DFT results

An ordered alloy with Re substituting for 1 of 16 Ru atoms in Ru [No. 194] (charge-neutral Ru15Re cell with P-6m2 symmetry, under [0001] uniaxial tensile stress, remaining stresses zero) was studied in DFT-r2SCAN, where its distance between the Ru-Ru neighbours that the load stretches most (at 15% tensile strain) equals 3.122 Å.